According to r2SCAN+rVV10, GaMe3 adsorbed on GaAs(100)-(2×2), ending in As dimers with one H each (molecularly adsorbed at 0.78 per nm²) has a shortest bond from adsorbate Ga to surface As of 2.71 Å and a largest change in Ga-C bond length on adsorption of 0.029 Å.